- H_i defect in amorphous In-Sn oxide, cation ratio In:Sn = 9:1, 153-atom sample no. 4, Fermi level at the conduction band minimum, against ½H2: HISS (remark: a learned potential made the glass; not checked against measurements; includes a lasting rearrangement of the glass) formation energy at the energetically preferred site for a hydroxyl beside a pair of trapped electrons, net charge -1 0.68 eV
- amorphous indium gallium tin oxide (In:Ga:Sn = 4:1:1 in atomic ratio) with interstitial hydrogen, 155-atom sample no. 6, Fermi level at the conduction band minimum, against ½H2: HSE06 hybrid DFT (remark: a learned potential made the glass; not checked against measurements) defect formation energy at the lowest-energy site, q = +1 -1.69 eV, lowest formation energy over sites at charge -1, considering only hydride configurations at -1 1.14 eV
- interstitial H in amorphous In-Si-Zn oxide (In:Si:Zn = 3:1:2), 145-atom sample no. 1, Fermi level at the conduction band minimum, against ½H2: r2SCAN meta-GGA (remark: a learned potential made the glass; not checked against measurements) defect formation energy at the lowest-energy site, q = +1 -1.26 eV, lowest formation energy over sites at charge -1, considering only hydride configurations at -1 1.05 eV
- amorphous indium gallium zinc oxide (In:Ga:Zn = 2:2:1 in atomic ratio) with interstitial hydrogen, 168-atom sample no. 6, Fermi level at the conduction band minimum, against ½H2: HSE06 hybrid DFT (remark: a learned potential made the glass; not checked against measurements; includes a lasting rearrangement of the glass) formation energy at the energetically preferred site for a hydroxyl beside a pair of trapped electrons, net charge -1 -0.06 eV
- interstitial H in amorphous In-Mg oxide (In:Mg = 5:1), 145-atom sample no. 4, Fermi level at the conduction band minimum, against ½H2: r2SCAN meta-GGA (remark: a learned potential made the glass; not checked against measurements) defect formation energy at the lowest-energy site, q = +1 -1.19 eV, lowest formation energy over sites at charge -1, considering only hydride configurations at -1 1.34 eV, formation energy at the energetically preferred site for a hydroxyl beside a pair of trapped electrons, net charge -1 0.59 eV
- H_i defect in amorphous In-Sn oxide, cation ratio In:Sn = 5:1, 155-atom sample no. 3, Fermi level at the conduction band minimum, against ½H2: HSE06 hybrid DFT (remark: a learned potential made the glass; not checked against measurements) defect formation energy at the lowest-energy site, q = +1 -1.75 eV, lowest formation energy over sites at charge -1, considering only hydride configurations at -1 1.03 eV
- interstitial H in amorphous In-W-Zn oxide (In:W:Zn = 3:1:2), 155-atom sample no. 4, Fermi level at the conduction band minimum, against ½H2: HSE06 (relaxed in HSE06) (remark: a learned potential made the glass; not checked against measurements) defect formation energy at the lowest-energy site, q = +1 -0.97 eV, lowest formation energy over sites at charge -1, considering only hydride configurations at -1 0.10 eV
- amorphous indium tin zinc oxide (In:Sn:Zn = 4:1:1 in atomic ratio) with interstitial hydrogen, 150-atom sample no. 1, Fermi level at the conduction band minimum, against ½H2: r2SCAN meta-GGA (remark: a learned potential made the glass; not checked against measurements; the trap may ionise in a larger cell; includes a lasting rearrangement of the glass) formation energy at the energetically preferred site for a hydroxyl beside a pair of trapped electrons, net charge -1 0.43 eV
- interstitial H in amorphous In2O3 (in cells of 150 atoms), 150-atom sample no. 1, Fermi level at the conduction band minimum, against ½H2: HSE06 (relaxed in HSE06) (remark: a learned potential made the glass; not checked against measurements; includes a lasting rearrangement of the glass) formation energy at the energetically preferred site for a hydroxyl beside a pair of trapped electrons, net charge -1 -0.19 eV
- H interstitial defect in amorphous InGaZnO<sub>4</sub>, cooling rate = 3 K/ps, 168-atom sample no. 1, Fermi level at the conduction band minimum, against ½H2: HSE06 (relaxed in HSE06) (remark: a learned potential made the glass; not checked against measurements) lowest formation energy over sites at charge -1, considering only hydride configurations at -1 0.77 eV
- H_i defect in amorphous Sn-Zn oxide, cation ratio Sn:Zn = 1:1, 155-atom sample no. 2, Fermi level at the conduction band minimum, against ½H2: DD-PBE0 (remark: a learned potential made the glass; not checked against measurements; includes a lasting rearrangement of the glass) formation energy at the energetically preferred site for a hydroxyl beside a pair of trapped electrons, net charge -1 -0.54 eV
- H_i defect in amorphous In-Ge oxide, cation ratio In:Ge = 5:1, 155-atom sample no. 1, Fermi level at the conduction band minimum, against ½H2: DD-PBE0 (remark: a learned potential made the glass; not checked against measurements) defect formation energy at the lowest-energy site, q = +1 -0.75 eV, lowest formation energy over sites at charge -1, considering only hydride configurations at -1 0.92 eV, formation energy at the energetically preferred site for a hydroxyl beside a pair of trapped electrons, net charge -1 0.08 eV
- amorphous indium hafnium zinc oxide (In:Hf:Zn = 3:1:2 in atomic ratio) with interstitial hydrogen, 145-atom sample no. 2, Fermi level at the conduction band minimum, against ½H2: HSE06 hybrid DFT (remark: a learned potential made the glass; not checked against measurements) defect formation energy at the lowest-energy site, q = +1 -0.78 eV, lowest formation energy over sites at charge -1, considering only hydride configurations at -1 0.65 eV, formation energy at the energetically preferred site for a hydroxyl beside a pair of trapped electrons, net charge -1 0.52 eV
- amorphous indium tin zinc oxide (In:Sn:Zn = 1:1:1 in atomic ratio) with interstitial hydrogen, 150-atom sample no. 3, Fermi level at the conduction band minimum, against ½H2: r2SCAN meta-GGA (remark: a learned potential made the glass; not checked against measurements; the trap may ionise in a larger cell; includes a lasting rearrangement of the glass) formation energy at the energetically preferred site for a hydroxyl beside a pair of trapped electrons, net charge -1 -0.09 eV
- vacant O site in amorphous In–Zn oxide (In:Zn = 1:5), 150-atom sample no. 6, Fermi level at the conduction band minimum, against ½O2: HISS (remark: a learned potential made the glass; not checked against measurements) defect formation energy at the lowest-energy site, q = +2 2.87 eV
- H interstitial defect in a-In-Ga-Sn-Zn-O (In:Ga:Sn:Zn = 2:1:1:2 at.), 145-atom sample no. 3, Fermi level at the conduction band minimum, against ½H2: HSE06 (relaxed in HSE06) (remark: a learned potential made the glass; not checked against measurements) defect formation energy at the lowest-energy site, q = +1 -0.93 eV, lowest formation energy over sites at charge -1, considering only hydride configurations at -1 0.49 eV
- amorphous indium aluminum zinc oxide (In:Al:Zn = 3:1:2 in atomic ratio) with interstitial hydrogen, 154-atom sample no. 1, Fermi level at the conduction band minimum, against ½H2: r2SCAN meta-GGA (remark: a learned potential made the glass; not checked against measurements; includes a lasting rearrangement of the glass) formation energy at the energetically preferred site for a hydroxyl beside a pair of trapped electrons, net charge -1 0.30 eV
- amorphous indium gallium zinc oxide (In:Ga:Zn = 3:1:2 in atomic ratio) with interstitial hydrogen, 168-atom sample no. 6, Fermi level at the conduction band minimum, against ½H2: HISS (remark: a learned potential made the glass; not checked against measurements) defect formation energy at the lowest-energy site, q = +1 -0.86 eV
- H_i defect in amorphous In-W oxide, cation ratio In:W = 5:1, 165-atom sample no. 2, Fermi level at the conduction band minimum, against ½H2: HSE06 (relaxed in HSE06) (remark: a learned potential made the glass; not checked against measurements) defect formation energy at the lowest-energy site, q = +1 -1.04 eV, lowest formation energy over sites at charge -1, considering only hydride configurations at -1 0.35 eV